Compound, Symmetry, Case, Theory, Result
V3Co3Ga2, Pn-3m, -, r2SCAN meta-GGA, heat of formation -0.26 eV per atom
LiCaP, Pnma, (001) surface, r2SCAN meta-GGA, surface energy σ 0.93 J/m^2
Ca6ZrO8, Fm-3m, -, the RPA on formation and cohesion (on r²SCAN's orbitals), RPA atomization energy per atom 5.66 eV per atom
VSi2O6, C2/c, -, "r²SCAN+DMFT at 600 K, paramagnetic", "largest single-axis instantaneous local moment from dynamical mean-field theory 1.50 Bohr magnetons; largest long-time local moment (z component, paramagnetic DMFT) 0.98 Bohr magnetons"
c-boron nitride, -, -, mBJ, calculated Eg^dir − Eg (mBJ) 4.61 eV
Sr2CdAs2, Cmc21, -, G0W0 with spin-orbit coupling, calculated electronic band gap 1.37 eV
Ba5Cr5O14, P-3m1, -, r²SCAN+U, B0 110 GPa
MoZn7, Fm-3m, -, r2SCAN meta-GGA, B0 118 GPa
(601) Fe8Co2Cu surface, C2/m, -, r2SCAN meta-GGA, WF 4.77 eV
diamond cubic Si, Fd-3m, -, r²SCAN+rVV10, heat of formation 0.00 eV per atom
silver aluminum ditelluride (AgAlTe2), I-42d, -, HSE06 hybrid DFT, net magnetic moment μ 0.00 μ_B/atom
GeSb3Se6, R3, -, optB86b-vdW, heat of formation -0.14 eV per atom